## initially bare Si(100), with buckled dimers (p(2×2)), then modified (added H: 10.2 per nm²), recoil ejection of SiH2 from the surface, kick along the outward normal to the group SiH2 as a whole, which has 2 Si-Si bonds to the surface and whose Si lies 1.27 Å below the highest atom, 1.18 nm² cell at 0 K
r²SCAN results
mean length of its Si-Si bonds to the surface (before the kick): 2.35 Å
mean Si-H bond length within the group (before the kick): 1.49 Å
total Bader charge of the group (before the kick): -0.02 e